HISS run on H-decorated V_As near the interface between Al2O3 and cation-terminated In0.5Ga0.5As(001), depth 2.0 Å in In0.5Ga0.5As from interface 1, upper cation-terminated In0.5Ga0.5As(001)/Al2O3 interface (remark: one site in one model; includes a wider rearrangement of the stack; not checked against measurements) finished: dissociation energy for release of a free H atom, defect charge q = 0 in both initial and final states = 2.61 eV, H removal energy referenced to the free atom at E_F = (E_c + E_v)/2 of In0.5Ga0.5As (positive if bound) = 2.11 eV, energy released on binding a free H atom with the Fermi level at the bottom of the In0.5Ga0.5As conduction band = 2.52 eV
r²SCAN run on N on Si's site with added H near the interface of SiO2 on Si(001) (model 3), 7.3 Å into the Si from interface 1 (remark: one site in one model; the passivant doesn't stay bonded at the defect; not checked against measurements) finished: dissociation energy for release of a free H atom, defect charge q = 0 in both initial and final states = 2.95 eV, binding energy referenced to a single H atom in vacuum (p-type limit with E_F at the Si VBM, positive for exothermic binding) = 2.93 eV, BE relative to gas-phase atomic H (E_F = (E_C + E_V)/2 of Si, positive = favorable binding) = 2.95 eV, H binding energy with respect to the isolated atom, Fermi energy at the conduction-band edge of Si (positive if binding is favourable) = 2.82 eV
HSE06 run on oxygen-vacancy–hydrogen complex near the interface of an amorphous ZrO2 film on amorphous Al2O3, 5.2 Å deep in a-Al2O3, measured from interface 1 (remark: one site in one model; includes a wider rearrangement of the stack; its depth differs with its charge; not checked against measurements) finished: dissociation energy for release of a free H atom, E_F = E_CBM of a-ZrO2 = 3.07 eV
HISS run on interfacial Al dangling bond backed by three N, with H added, in Si3N4 on the polar faces of Al0.25Ga0.75N, in Al0.25Ga0.75N, 0.7 Å from the metal-polar Al0.25Ga0.75N(0001)/Si3N4 interface (no. 1) (remark: one site in one model; a lower structure may be missing; not checked against measurements) finished: H removal energy referenced to the free atom at E_F = (E_c + E_v)/2 of Al0.25Ga0.75N (positive if bound) = 2.34 eV, energy released on binding a free H atom with the Fermi level at the bottom of the Al0.25Ga0.75N conduction band = 3.73 eV